Compound; Symmetry; Case; lab value; Functional; Remark; Result
AuScW₂O₈; P2/c, #13; -; -; DFT (r2SCAN); -; average volume per atom 12.3 Å^3/atom
beta-digallium triselenide; Cc, #9; -; -; py-sc-fermi, on r2SCAN's energies with HSE06's band edges; -; "EF − E_VBM (T = 700 K) 0.57 eV; common logarithm of the number of mobile holes per cubic centimetre at 700 K 16.0"
ordered Ge₀.₅Si₀.₅O₂; I4̄, #82; -; -; DFT (r2SCAN); -; average volume per atom 15.2 Å^3/atom
barium disulfide; C2/c, #15; -; -; DFT (r2SCAN); -; net spin moment 0.00 Bohr magnetons per atom
ordered Sr₀.₅Ca₀.₅P; P6̄2m, #189; (112̄1) facet; -; DFT (r2SCAN); may be polar; surface energy γ 0.90 J m⁻²
magnesium orthogermanate; Fd3̄m, #227; -; density 4.389 g/cm³ (spinel, single crystal, 298 K); r2SCAN+rVV10; -; "density 4.41 g/cm³; E_hull (compound itself excluded from the hull) -21 meV per atom; cohesive energy 5.35 eV per atom"
PrZr₆Sb₇O₂₄; P1, #1; -; -; DFT (r2SCAN); -; "G 44 GPa; Young's modulus of elasticity 111 GPa"
Y5SnTe4; I4/m; -; -; DFT (r2SCAN); -; net spin moment 0.00 Bohr magnetons per atom
Sr₇ZnTi₁₂O₃₂; Cm, #8; -; -; hybrid DFT (HSE06); -; formation energy -3.16 eV per atom
Rb2Pb2Te3; C2/c; (021) surface; -; r2SCAN+rVV10; -; surface energy γ 0.27 J m⁻²
matlockite-type SrBrF; P4/nmm; -; -; HSE06+D3; -; net spin moment 0.00 Bohr magnetons per atom
Bi₇PtSb₂₄S₄₈; P1, #1; -; -; r2SCAN+rVV10; -; computed Eg 0.78 eV
KZn4P3; R-3m; -; -; DD-r2SCANH with spin-orbit coupling; -; DD-r2SCANH minimum direct gap minus fundamental gap 0.28 eV
Ba₂LuBiO₆; R3̄, #148; -; -; hybrid DFT (HSE06); -; computed Eg 3.38 eV
α-gallium(III) oxide; R3̄c, #167; V_O⁰, oxygen-rich environment; -; hybrid DFT (HSE06); -; ΔEf 5.03 eV
AuInSe2; I-42d; (100) surface; -; DFT (r2SCAN); perhaps lowered by a distortion; surface energy γ 0.13 J m⁻²